First-principles data

Q: What does a mean-field microkinetic model on RPBE//rev-vdW-DF2 (worse than guessing on published processes) give for thermal ALD of CuAl2 on Al-terminated θ-CuAl2(001) from Cu(hfac)2, then AlI3, then H2 (doses: 10 Pa for 2 s then 100 Pa for 10 s then 100 Pa for 10 s, with 5 s purges, hfac: hexafluoroacetylacetonate) (remark: this model missed its lab check; the precursor already loosens a ligand as it lands; the model has no sink for the precursor's carbon, so any that stays limits growth; saturation is unsure, as dense layers rebuild the surface; no growth of CuAl2, with solid C favoured; that may be false, as this functional puts deposition too far uphill; not yet steady)?
A: The net GPC (Al, 200 °C) is -0.038 atoms/nm² and the net GPC (Cu, 200 °C) is -0.018 atoms/nm².

Task: estimate the a mean-field microkinetic model on rev-vdW-DF2 (worse than guessing on published processes) result for thermal ALD of NiAl on Al/Ni-terminated NiAl(110) from NiCp(NO), then AlCl3, then H2 (doses: 10 Pa for 2 s then 100 Pa for 10 s then 100 Pa for 10 s, with 5 s purges) (remark: this model missed its lab check; the model has no sink for the precursor's carbon, so any that stays limits growth; saturation is unsure, as dense layers rebuild the surface; no growth of NiAl, with solid Al2O3 favoured; that may be false, as this functional puts deposition too far uphill).
Answer: net GPC (Al, 400 °C) 0.019 atoms/nm² and net GPC (Ni, 400 °C) 0.052 atoms/nm²

Task: estimate the a mean-field microkinetic model on rev-vdW-DF2 (worse than guessing on published processes) result for thermal ALD of CoAl on Al/Co-terminated CoAl(110) from Co(Me-amd)2, then Al(N(CH3)2)3, then H2 (doses: 10 Pa for 2 s then 100 Pa for 10 s then 100 Pa for 10 s, with 5 s purges, Me-amd: N,N'-dimethylacetamidinate) (remark: this model missed its lab check; the model has no sink for the precursor's carbon, so any that stays limits growth; no growth of CoAl, with solid AlN favoured; that may be false, as this functional puts deposition too far uphill; not yet steady).
Answer: net GPC (Al, 100 °C) 0.0082 atoms/nm² and net GPC (Co, 100 °C) 0.017 atoms/nm²

Task: estimate the a mean-field microkinetic model on r²SCAN+rVV10//rev-vdW-DF2 (worse than guessing on published processes) result for thermal ALD of IrAl on Al/Ir-terminated IrAl(110) from Ir(EtCp)(cod), then AlH3(N(CH3)3) (doses: 10 Pa for 2 s then 100 Pa for 10 s, with 5 s purges, cod: 1,5-cyclooctadiene) (remark: this model missed its lab check; the model has no sink for the precursor's carbon, so any that stays limits growth; no growth of IrAl, with solid C favoured; that may be false, as this functional puts deposition too far uphill).
Answer: net GPC (Al, 100 °C) 0.00 atoms/nm² and net GPC (Ir, 100 °C) 0.00 atoms/nm²

Q: What does a mean-field microkinetic model on optB88-vdW//rev-vdW-DF2 (worse than guessing on published processes) give for thermal ALD of RuAl on Al-terminated RuAl(100) from RuCp2, then AlH(CH3)2 (doses: 10 Pa for 2 s then 100 Pa for 10 s, with 5 s purges) (remark: this model missed its lab check; the model has no sink for the precursor's carbon, so any that stays limits growth; the cycles deposit an excess of the co-reactant's metal, off the film's composition, with solid C favoured; the co-reactant alone keeps depositing its own metal)?
A: The net GPC (Al, 400 °C) is 200 atoms/nm² and the net GPC (Ru, 400 °C) is 0.33 atoms/nm².

Task: estimate the a mean-field microkinetic model on rev-vdW-DF2 (worse than guessing on published processes) result for thermal ALD, film: Al3Ta, starting surface: Al3Ta(110), Al-terminated, pulse sequence: Ta(CH3)3Cl2, AlH(CH3)2 (doses: 10 Pa for 2 s then 100 Pa for 10 s, with 5 s purges) (remark: this model missed its lab check; growth from the precursor alone may be false; the model has no sink for the precursor's carbon, so any that stays limits growth; whether it grows is reversed if a metal atom can join or leave the film with one halogen; saturation is unsure, as dense layers rebuild the surface; growth, with solid C favoured; the co-reactant alone keeps depositing its own metal).
Answer: net GPC (Al, 200 °C) 28 atoms/nm² and net GPC (Ta, 200 °C) 6.9 atoms/nm²

Task: estimate the a mean-field microkinetic model on r²SCAN+rVV10//rev-vdW-DF2 (worse than guessing on published processes) result for thermal ALD of TiAl on Al-terminated γ-TiAl(110) from Ti(CH3)Cl3, then Al(CH3CH(CH2)CH3)3 (doses: 10 Pa for 2 s then 100 Pa for 10 s, with 5 s purges) (remark: this model missed its lab check; growth from the precursor alone may be false; the model has no sink for the precursor's carbon, so any that stays limits growth; saturation is unsure, as dense layers rebuild the surface; the slab's lower magnetic state isn't used; self-limited growth, off the film's composition, with solid TiC favoured; the precursor alone deposits more if its residues can form a compound; the outcome rests on a by-product's vapour pressure, which is very unsure).
Answer: net GPC (Al, 200 °C) 0.77 atoms/nm² and net GPC (Ti, 200 °C) 2.0 atoms/nm²

Q: What does a mean-field microkinetic model on r²SCAN+rVV10//rev-vdW-DF2 (worse than guessing on published processes) give for thermal ALD of Al3Ti on Al-terminated Al3Ti(110) from TiCl4, then AlH(CH3)2 (doses: 10 Pa for 2 s then 100 Pa for 10 s, with 5 s purges) (remark: this model missed its lab check; saturation is unsure, as dense layers rebuild the surface; the cycles deposit an excess of the co-reactant's metal, off the film's composition, with solid C favoured; the amount may depend on the film's assumed reach; the co-reactant alone keeps depositing its own metal)?
A: The net GPC (Al, 300 °C) is 21000 atoms/nm² and the net GPC (Ti, 300 °C) is 0.29 atoms/nm².

Q: What does a mean-field microkinetic model on optB88-vdW//rev-vdW-DF2 (worse than guessing on published processes) give for thermal ALD of Al3Sc on Al/Sc-terminated Al3Sc(111) from Sc(Me-amd)Cp2, then Al(N(CH3)2)3, then H2 (doses: 10 Pa for 2 s then 100 Pa for 10 s then 100 Pa for 10 s, with 5 s purges, Me-amd: N,N'-dimethylacetamidinate) (remark: this model missed its lab check; the model has no sink for the precursor's carbon, so any that stays limits growth; saturation is unsure, as dense layers rebuild the surface; no growth of Al3Sc, with solid C favoured; that may be false, as this functional puts deposition too far uphill)?
A: The net GPC (Al, 200 °C) is 0.00 atoms/nm² and the net GPC (Sc, 200 °C) is 0.00 atoms/nm².

Task: estimate the a mean-field microkinetic model on optB88-vdW//rev-vdW-DF2 (worse than guessing on published processes) result for thermal ALD of RhAl on Al/Rh-terminated RhAl(110) from Rh(C2H4)2Cp, then Al(CH3)2Cl, then H2 (doses: 10 Pa for 2 s then 100 Pa for 10 s then 100 Pa for 10 s, with 5 s purges) (remark: this model missed its lab check; the model has no sink for the precursor's carbon, so any that stays limits growth; self-limited growth, with solid C favoured).
Answer: net GPC (Al, 200 °C) 3.0 atoms/nm² and net GPC (Rh, 200 °C) 3.0 atoms/nm²